DFT results

We ran DFT-LDA on ilmenite cadmium titanium oxide and found that its lowest zone-centre optic mode frequency (negative when imaginary) is 117.0 1/cm, its mean electronic dielectric constant ε∞ is 5.799, its orientationally averaged refractive index in the long-wavelength limit is 2.408 and its ne − no is -0.162.
We ran DFT (PBEsol) on LuCuNCl (space group P3m1, No. 156) and found that its lowest zone-centre optic mode frequency (negative when imaginary) is -89.38 1/cm and its mean electronic dielectric constant ε∞ is 6.364.
We ran r2SCAN+rVV10 on GeSiCSn (space group R3m, No. 160) and found that its volume per atom is 18.1 Å³/atom.
When ordered Ga₀.₆₂₅Al₀.₃₇₅N (space group Cm, No. 8) is calculated with DFT (PBEsol), the volume per atom is 11.0 Å³/atom.
We ran revPBE+D3(BJ) on zinc diselenide (space group P6₃/mmc, No. 194) and found that its energy difference ΔE vs. the pyrite-type (Pa-3) polymorph is 313.2 meV/atom.
We ran rev-vdW-DF2 on Mn₃GeO₄ (space group Cm, No. 8) and found that its volume per atom is 11.6 Å³/atom.
We ran PET-OMat-S (machine-learned potential) on Ru₄IrNi₃ (space group Fmm2, No. 42) and found that its volume per atom is 12.9 Å³/atom.
When lithium bismuthate (space group R3̄, No. 148) is calculated with r2SCAN meta-GGA (remark: doubtful: it includes the strain energy of another functional's geometry), the E_form is -1.32 eV/atom.
When ordered In₀.₅Ga₀.₅As₀.₅Sb₀.₅ (space group Pmm2, No. 25) (+2.4% biaxial strain in the (001) plane, other dimensions held) is calculated with DFT (PBE), the lowest zone-centre optic mode frequency (negative when imaginary) is 52.29 1/cm.
When KLaTi₂O₆ (space group Pmm2, No. 25) is calculated with DFT (PBEsol) (remark: doubtful), the conduction-band effective mass is 0.60 m_e.
When Ba₄FeNiO₈ (space group Pc, No. 7) (+1.5% biaxial strain in the (001) plane) is calculated with DFT (PBE), the longest Fe bond length in the first coordination shell is 1.806 Å and the perpendicular strain ε⊥ along the (001) normal is -1.908 %.
When GeSi₂N₄ (space group R3m, No. 160) (+2.4% uniaxial strain along [1-100]) is calculated with CHGNet 0.3.0 (machine-learned potential), the strain energy is 5.225 meV/atom and the longitudinal stress in uniaxial tension (+) or compression (−) is 7.437 GPa.
We ran DFT-LDA on Ce₂SnS₅ (space group Pbam, No. 55) (+1% biaxial strain in the (100) plane) (remark: doubtful) and found that its density of states within about 0.4 eV of the Fermi energy is 1.204 states/eV per atom and its spin polarization around the Fermi energy is 63.51 %.
We ran DFT (PBEsol) on a sheet of SnCdBi4Te8 (remark: doubtful) and found that its CBM depth below vacuum is 5.07 eV.
We ran DFT (PBE) on PdNi2ZnSb4 (space group P2/m) (+3% biaxial strain in the (100) plane) and found that its longest Zn bond length in the first coordination shell is 2.937 Å and its perpendicular strain ε⊥ along the (100) normal is -2.174 %.
When TaNbO5 (space group Pm) is calculated with DFT (PBEsol), the shortest Nb–X distance (X in the first shell) is 1.868 Å and the longest Nb bond length in the first coordination shell is 2.240 Å.
We ran vdW-DF-cx on ordered PbS₀.₂₅Se₀.₇₅ (space group Pmm2, No. 25) (remark: doubtful) and found that its mh* (harmonic average over directions) is 0.122 m_e.
We ran DFT (PBEsol) on Pb₃Sn₂Se₅ (space group C2/m, No. 12) and found that its calculated electronic band gap is 0.00 eV.
We ran SevenNet-0 (machine-learned potential) on AgNbWO₆ (space group R3, No. 146) (remark: without LO-TO splitting) and found that its top zone-centre optical mode is 938 1/cm.
When TaSi5C6 (space group P3m1) is calculated with DFT-LDA, the density of states within about 0.4 eV of the Fermi energy is 0.158 states/eV per atom.
When Sr2WMoO6 (space group Fm-3m) is calculated with DFT (PBEsol), the density of states within about 0.2 eV of the Fermi energy is 0.334 states/eV per atom, the spin polarization around the Fermi energy is 7.72 % and the maximum local spin moment is 0.286 μB.
When ScInN2 (space group P3m1) is calculated with AM05, the E_form is -0.96 eV/atom.
We ran EAM (force field) on Pt₃Co₂Ni (space group Cmmm, No. 65) and found that its lowest zone-centre optic mode frequency (negative when imaginary) is 101.2 1/cm.
We ran SevenNet-0 (machine-learned potential) on IrNi₃Si₄ (space group Pm, No. 6) (-1.5% biaxial strain in the (010) plane) and found that its volume per atom is 12.7 Å³/atom.